First-principles data

| formula | space group | system | method | average volume per atom [Å³ per atom] |
|---|---|---|---|---|
| Zn2Hg2Cd3Te7 | R3m, #160 | +2.25% (0001) biaxial strain | CHGNet 0.3.0 (machine-learned potential) | 34.8 |